Simulation summary

| Compound | Space group | Theory | Result |
|---|---|---|---|
| Fe$_2$RhPt$_2$ | C2/m | r²SCAN | stiffness matrix element C$_{46}$ -1.7 GPa |
| HfTiCu2Ge4 | P4mm | r²SCAN | reflectance (λ = 450 nm) 51 %; reflectance (λ = 550 nm) 56 %; reflectance (λ = 633 nm) 54 %; reflectance (λ = 650 nm) 54 % |